DFT-r2SCAN run on Sc₂S₃ [Fddd], tellurium atom occupying a sulfur lattice site (Te_S) (site 1 of 2), 1 in 24 finished: unit-cell parameter a = 7.416 Å, b-axis lattice constant = 10.58 Å, lattice constant c = 22.16 Å, doped-site bond distance d_avg, averaged over the 4 nearest neighbours = 2.843 Å, change in cell volume per atom = 1.761 %
DFT-r2SCAN run on BaCO₃ [Ama2], sodium atom occupying a barium lattice site (Na_Ba), 1 in 6 finished: theoretical largest energy gap near the Fermi level = 4.964 eV, theoretical energy gap between occupied and unoccupied states = 0.000 eV